YIr₂Si₂ [#139], neutral interstitial N atom, 25-atom supercell, elemental reference states by r²SCAN => ΔE_f -0.4 eV
Ta2NbN3 [P-6], neutral Ta-on-Nb antisite, 36-atom cell, from the pure elements by revPBE (remark: doubtful: it includes the strain energy of another functional's geometry) => ΔE_f 0.0 eV
Si₅GeN₈ [#6], neutral Si-site vacancy (site 1 of 5), 28-atom supercell, elemental reference states by PBEsol => ΔE_f 11.8 eV
GaAlPAs [P3m1], neutral As interstitial, 36-atom cell, from the pure elements by WC (remark: doubtful: it includes the strain energy of another functional's geometry) => ΔE_f 2.9 eV
W₅Ge₃ [#193], neutral W on the Ge site, Ge-rich case, periodic cell with 32 atoms by PBEsol => ΔE_f 0.1 eV
Zn₂SSe [#115], neutral Se-site vacancy, (001) biaxial strain ε = -1%, 32-atom cell, relative to the pure elements by PBE => ΔE_f 3.3 eV
MgZn₂O₃ [#10], neutral Zn-site vacancy (site 3 of 3), 48-atom supercell, elemental reference states by PBE => ΔE_f 3.9 eV
GaAs, neutral interstitial Li atom, Ga-rich case, periodic cell with 32 atoms by MACE-MPA-0 (machine-learned potential) => ΔE_f -0.2 eV
AlBN₂ [#8], neutral B-site vacancy, 32-atom supercell, elemental reference states by MS2 (remark: doubtful: it includes the strain energy of another functional's geometry) => ΔE_f 7.3 eV
t-Te, neutral monovacancy, 27-atom supercell, elemental reference states by SevenNet-l3i5+D3(BJ) (machine-learned potential) => ΔE_f 0.5 eV; vs expt.: Te (P3121): vacancy formation energy = 0.8 eV (single crystal, approximate, from quenched-in acceptor concentration attributed to vacancies, quenching)
Si5C3 [P-43m], neutral C-on-Si antisite (next to 4 Si), 32-atom cell, Si-rich by PET-OMat-S (machine-learned potential) => ΔE_f -2.8 eV
L21 TiRu₂Al, neutral Ti on the Ru site, 32-atom supercell, elemental reference states by r²SCAN => ΔE_f 0.6 eV
Li2RhPtGa4 [R-3m], neutral Rh-on-Li antisite, 32-atom cell, from the pure elements by PBE => ΔE_f -0.1 eV
Ag₂Cu₂Al [#107], neutral Ag-site vacancy (next to 8 Ag and 5 Cu), 25-atom supercell, elemental reference states by LAK (remark: doubtful: it includes the strain energy of another functional's geometry) => ΔE_f 0.4 eV
In₂PSb [#156], neutral Sb-site vacancy (site 2 of 2), 32-atom supercell, elemental reference states by PW91 (remark: doubtful: it includes the strain energy of another functional's geometry) => ΔE_f 1.3 eV
Si₅C [#187], neutral Si-site vacancy (site 4 of 5), Si-rich case, periodic cell with 36 atoms by LAK (remark: doubtful: it includes the strain energy of another functional's geometry) => ΔE_f 2.6 eV